1. NixCu1−xNb2O6 (x = 0.75) in Pbcn, no. 60, random alloy: r2SCAN+U ΔHf -2.6 eV atom⁻¹
2. Al1−xRhx (x = 0.508) in Fm-3m, no. 225, random alloy: DFT (r2SCAN) ΔHf -0.7 eV atom⁻¹
3. BaFe2IrO6(O2) in P-1: DFT (r2SCAN) ΔHf -1.4 eV atom⁻¹
4. C18H18ClFeN in P-1: r2SCAN+rVV10 ΔHf 0.0 eV atom⁻¹
5. rhombohedral AlGeS in R-3m, no. 166: r2SCAN+rVV10 ΔHf -0.7 eV atom⁻¹
6. monoclinic Ag2ZrTe3 in P2_1/m, no. 11: r2SCAN+rVV10 ΔHf -0.5 eV atom⁻¹
7. ZrP2O7 in Pa-3: DFT (r2SCAN) ΔHf -2.8 eV atom⁻¹
8. SnxSr1−xTe (x = 0.257) in Fm-3m, no. 225, random alloy: r2SCAN+rVV10 ΔHf -1.6 eV atom⁻¹
9. rhombohedral barium hexafluoronickelate(IV) in R-3m, no. 166: r2SCAN+U ΔHf -2.7 eV atom⁻¹
10. MoxSn1−xS2 (x = 0.949) in R3m, no. 160, random alloy: r2SCAN+rVV10 ΔHf -0.9 eV atom⁻¹
11. LuPS4 in P21/c: r2SCAN+rVV10 ΔHf -1.2 eV atom⁻¹
12. rhombohedral Ca2RhSi in R3m, no. 160: r2SCAN+rVV10 ΔHf -0.6 eV atom⁻¹
13. antiperovskite Ti3AlN: DFT (r2SCAN) ΔHf -1.0 eV atom⁻¹
14. MnIr1−xRhx (x = 0.5) in Pm-3m, no. 221, random alloy: DFT (r2SCAN) ΔHf -0.4 eV atom⁻¹
15. CuAlxIn1−xS2 (x = 0.5) in I-42d, no. 122, random alloy: DFT (r2SCAN) ΔHf -0.8 eV atom⁻¹
16. Zr7S12 in P-1: DFT (r2SCAN) ΔHf -1.8 eV atom⁻¹